| Compound | Space group | System | Theory | Remark | Result |
|---|---|---|---|---|---|
| α-cristobalite SiO2(101) with 4.9 single silanols per nm² | - | In atom (in C2H6In; bonded to 2 C, and to 2 O of the surface) of the adsorbed product of the step O-H* + InMe3 → O-InMe2* + CH4, coverage 0.61 per nm² | r²SCAN ΔSCF on r²SCAN+rVV10 geometries | its lab check passed, but had no case like this; its calibration, in a metal, may not carry over; the product may have lower forms | core-level In 3d5/2 binding energy (from the vacuum level of the adsorbate-free surface, calibrated to one measured line) 450.46 eV |
| bare amorphous HfO₂ surface | - | etch step *OH + *OH → *O + H2O(g) (H2O forming from OH and a neighbouring OH; once the site has reacted with 2 HCl), 1.19 nm² slab cell | r²SCAN+rVV10 | one patch of a glass that a learned potential made; the initial surface may have a lower form | zero-point correction to the activation barrier -0.05 eV; zero-point correction to the reaction energy (to the separated products) -0.11 eV |
| a free-standing (101) film of 6 cation layers cut from rutile (P42/mnm) TiO2 | - | bare | PBEsol on r²SCAN+rVV10 geometries | not checked against measurements | surface energy (mean of both faces) 1.1 J/m²; magnitude of the difference between its faces' vacuum levels 0.01 eV |
| bixbyite In2O3 | Ia-3 | Sr on In's site, S6-symmetric In site, charge -1, no free-carrier scattering, 1e20 defects/cm³ | HSE06 (partly with r²SCAN force constants) + T-matrix and Boltzmann transport | the same calculation in r2SCAN missed its lab check on dopants that give free carriers; the defect's scattering is probably a little low | mean phonon-defect scattering rate (0.5 THz) 0.010 ns⁻¹; mean phonon-defect scattering rate (1 THz) 0.14 ns⁻¹; mean phonon-defect scattering rate (1.5 THz) 1.0 ns⁻¹; mean phonon-defect scattering rate (2 THz) 43 ns⁻¹; mean phonon-defect scattering rate (3 THz) 33 ns⁻¹; mean phonon-defect scattering rate (4 THz) 17 ns⁻¹ |
| oxygen vacancy after N addition in the near-interface region of Al₂O₃ (amorphous) on In₂O₃(001) (bixbyite) | - | 1.9 angstroms inside the Al₂O₃ (amorphous) from interface 1 | HISS | one site in one model; the glass itself may hold the carrier; the same calculation in HSE06 missed its lab check | transition level above valence band of bixbyite In2O3 (+1/0) 2.70 eV |
| gas-phase ion-pair formation e⁻ + TiMeF3 → TiMeF2⁺ + F⁻ + e⁻ | - | - | CCSD(T)//ωB97X-D3(BJ) | not checked against measurements | thermochemical threshold energy at 0 K 11.13 eV |
| cubic iridium | Fm3̄m | fully relaxed (111)[1̄1̄2] shear deformation | DFT-PBEsol | past the first instability in r2SCAN | true shear stress (at 17.5% shear strain) 30.7 GPa; true shear stress (at 19.3% shear strain) 30.8 GPa; true shear stress (at 21% shear strain) 30.7 GPa; true shear stress (at 22.8% shear strain) 30.2 GPa; true shear stress (at 24.5% shear strain) 29.2 GPa |
| the gas-phase dissociation Rh(CO)3(NO) → Rh(CO)2(NO) + CO | - | - | ωB97M-V//ωB97X-D3(BJ) | not checked against measurements | bond dissociation energy at 0 K 0.80 eV |
| monoclinic ordered Hf₀.₅Zr₀.₅O₂ | Pc | antimony dopant on a hafnium site, polar orthorhombic phase, Hf and Zr in alternate (001) planes, charge -2, spin 1/2, about C1 symmetry, nucleus: Sb with 5 O at 2.04 to 2.45 Å, part of the defect, 3.32 Å from the atom with the most spin | r²SCAN on HSE06 geometries | this charge is never the stable one; a lower, rearranged state exists | quadrupole coupling eQVzz/h of ¹²¹Sb 219 MHz; net spin on the atom (in its Voronoi cell) 0.056 electrons |
| monoclinic Al₇BN₈ | Cm | interstitial chlorine, ordered compound, μi set to the pure elements | DFT-HSE06 | a lower state may be missing; the guest may have taken a host atom's site; not checked against measurements | formation energy with Fermi level in mid gap 2.99 eV; most stable charge with Fermi level in mid gap 1 e; formation energy with Fermi level at valence band top (charge +3) -1.34 eV; formation energy with Fermi level at valence band top (charge +2) -0.86 eV; formation energy with Fermi level at valence band top (charge +1) 0.47 eV |
| diamond cubic Si | Fd-3m | interstitial Ta, charge +2, spin 3/2, about Td symmetry, nucleus: Si with 4 Si at 2.35 to 2.36 Å, 5.96 Å from the atom with the most spin, mean of 12 alike | DFT-HSE06 | sensitive to the k-mesh; the isotropic part lacks core polarization | isotropic ²⁹Si hyperfine coupling a -2.17 MHz; axial ²⁹Si hyperfine coupling b (A∥ = a + 2b) -0.32 MHz |
| amorphous phase of In-Ga-Zn-O with 1:1:2 cation stoichiometry | - | Ga atom (bonded to 4 O at 1.80 to 1.92 Å), defect-free, melt-quenched sample 1 | HSE06 on r²SCAN geometries | such values missed their lab check; a learned potential made the glass | quadrupole coupling C_Q of ⁷¹Ga 18.8 MHz |
| an isolated pair of neutral Cl and Te atoms | - | lowest electronic state found, head-on collision, by centre-of-mass energy | scalar-relativistic LDA | not checked against measurements | distance of closest approach (at 1000 eV) 0.588 Å; distance of closest approach (at 3000 eV) 0.3956 Å |
| aqueous oxidation of the Si-H bond of Si(NH2)3-H (a cluster model of hydrogen-rich nitride or polysilazane) by H2O2 | - | 3 additional explicit water molecules, 1 M etchant, stepwise oxidation | LC-ωPBE-D3(BJ)/SMD//B3LYP-D4 | this method missed its lab check; the change with temperature is unreliable; probably overstates the barrier, as another protonated group would leave first | log10 of the Eyring rate per bond in s⁻¹ (80 °C, 1 mol/L of etchant) 2.6 |
| clean (0001) face of Al₂O₃ in the alpha phase | - | surface Al atom (bonded to 3 O, and to F of the adsorbate; 0.3 Å above the adsorbate-free surface's top heavy atom) beside intact adsorbed SiF4, coverage = 0.73/nm2 | HSE06 ΔSCF on r²SCAN+rVV10 geometries | its lab check passed, but had no case like this; partly dissociated, with a bond stretched by over 18%; a bond of the surface opens | core-level Al 2p3/2 binding-energy shift (relative to the substrate's own line) 0.39 eV |
| antiparallel bilayer of SnS2 on GaSe sliding from AbbA BaC to AbbA CbA stacking | - | stacking written from the bottom layer up, anion sites capitalized, lattice mismatch fully accommodated by strain | rev-vdW-DF2 | not checked against measurements | lattice constant 3.729 Å; change in the electrostatic potential step (vacuum above minus below) -0.8 mV; switchable 2D polarization (half the magnitude of the change in the vertical dipole per area) 0.004 pC/m |